{"compound": "a free-standing (001) film of 4 cation layers cut from polar orthorhombic (Pca21) Hf0.5Zr0.5O2", "system": "polar axis c, Hf and Zr in alternate planes, 1×2 cell, with 1 × (O²⁻ added on the positive face and O²⁻ taken off on the negative face) per 53 Å² cell", "method": "LDA on r2SCAN+rVV10 geometries", "remark": "not checked against measurements; it may have no barrier to the lower form; rough, as the bare film leaves this phase; only metastable", "total-energy difference from the pristine slab per charge pair introduced at the surfaces (negative = stabilizing) [eV]": 2.341}
{"compound": "polar o-phase (Pca21) ZrO2 (011) film with 12 layers of metal ions and vacuum on both sides", "system": "polar c axis, F⁻ adsorption on the positive face and F-for-O substitution on the negative face, 1 of each per 38 Å² surface cell", "method": "r2SCAN+rVV10", "remark": "not checked against measurements; rough, as the bare film leaves this phase", "formation energy per surface charge pair from the bare film and HF, with H2O as byproduct (negative values are favorable) [eV]": -2.553}
{"compound": "a free-standing (001) film of 4 cation layers cut from polar orthorhombic (Pca21) HfO2", "system": "polar axis c, with 2 × (O replaced by 2 F) on each face per 26 Å² cell, faces named by its polarization as cut", "method": "HSE06 on r2SCAN+rVV10 geometries", "remark": "not checked against measurements; the film left that phase as it relaxed, and what it became depends on the search; rough, as the bare film leaves this phase", "reaction energy ΔE_r of the pristine film with HF, releasing H2O, per O replaced by 2 F (negative if favourable) [eV]": -2.401}